Calculated properties

BiSb3Te6, neutral vacancy on the Te sublattice (site 6 of 6) in a sheet, 20 atoms per supercell
functional: SCAN
remark: doubtful
valence band maximum below the vacuum level: 4.73 eV

rhombohedral Bi2SSe2 in R-3m, 2D sheet, 3-layer-thick film
functional: HSE
valence band maximum below the vacuum level: 5.84 eV

D022-TiGa3 in I4/mmm, (100) surface, 7.6 Å film
functional: SCAN
remark: doubtful: it includes the strain energy of another functional's geometry
surface energy per unit area: 1.74 J/m2

monoclinic FeRu2Co3Ni6 in Cm
functional: GGA-PBEsol
mean Fe–neighbor distance (12 nearest neighbors): 2.510 Å
mean Ru–neighbor distance (12 nearest neighbors): 2.517 Å

triclinic Ga8Se7S in P1, neutral H in an interstitial position, 32 atoms per supercell
functional: PBE+D3(BJ)
remark: doubtful
calculated maximum gap around the Fermi energy: 0.471 eV

orthorhombic Mg4ZnO5(0 0 1) slab in Immm, 7.5 Å thin film
functional: GGA-PBE
calculated minimum direct band gap: 1.447 eV

Sn2GeSiO8 in Cmm2, neutral O vacancy (site 3 of 4), 24-atom cell, from the pure elements
functional: revTPSS
remark: doubtful: it includes the strain energy of another functional's geometry
formation energy: 4.19 eV

rhombohedral CuZn(11-20) slab in R-3m, 7.9 Å thin film
functional: PBE+D3
work function: 4.10 eV

cubic YAg4In in F-43m
functional: DFT-LDA
unit-cell edge length a: 7.650 Å
density: 9.425 g/cm³
average nearest-neighbor distance ⟨dNN⟩: 2.859 Å
mean Ag–neighbor distance (6 nearest neighbors): 2.705 Å

orthorhombic InB2P3(1 0 0) slab in Imm2, 5.1 Å thin film
functional: GGA-PBEsol
calculated E_gap: 0.00 eV

AgCuIn2Te4 in I-4, Pb substituting for In (site 1 of 2), 1 in 8
functional: GGA-PBE
substitution energy: 0.77 eV

trigonal Ga2TeSe in P3m1, Sb incorporated on the Se sublattice (site 3 of 4), substitution level 1/12
functional: PBE+D3(BJ)
substitution energy: 1.37 eV

trigonal TiSnS2Se2 in P3m1, Cl incorporated on the S sublattice (next to 3 Sn), substitution level 1/8
functional: r²SCAN+rVV10
remark: doubtful
total spin magnetic moment of the cell: 0.333 μ_B
largest local spin magnetic moment μ_spin: 0.123 μ_B

tetragonal Mg2PdAg in P4/mmm, Pb incorporated on the Ag sublattice, substitution level 1/8
functional: GGA-PBE
mean density of states in a window of roughly ±0.4 eV centred on EF: 0.329 states/eV per atom

rhombohedral BiSbTe3 in R-3m, 2D sheet, 1-layer-thick film
functional: SevenNet-0+D3(BJ) (machine-learned potential)
cleaving energy: 0.43 J/m2

monoclinic GaAlN2 in Cm, neutral Ga self-interstitial, 48 atoms per supercell
functional: DFT-LDA
total spin magnetic moment of the cell: 1 μ_B
largest local spin magnetic moment μ_spin: 0.301 μ_B